Calculated properties

InAuTm (space group No. 189), (0001) facet, Tm3Au termination above Au2In3; r2SCAN meta-GGA; work function φ: 3.3 eV
Ni3S2 (space group No. 155), (11-20) facet, half a layer of Ni termination above 2 S; r2SCAN meta-GGA; work function φ: 4.5 eV
SrHgPb (space group P63mc), (10-10) surface, ending in 2 Sr over HgPb; r2SCAN meta-GGA; work function φ: 2.3 eV
Mo5As4 (space group No. 87), (100) facet, As termination above Mo; r2SCAN meta-GGA; work function φ: 4.7 eV
PdPt2 (space group I4/mmm), (001) surface, ending in half a plane of Pd over Pt; r2SCAN meta-GGA; work function φ: 4.6 eV
ordered NiGe0.25Si0.75 (space group No. 11), (001) facet, Ge termination above Ni; r2SCAN meta-GGA; work function φ: 4.5 eV
Rh2BaGeP (space group No. 107), (103) facet, Rh termination above P; r2SCAN meta-GGA; work function φ: 3.7 eV
HgGeS (space group No. 59), (001) facet, GeS termination above GeS; r²SCAN+rVV10; work function φ: 4.2 eV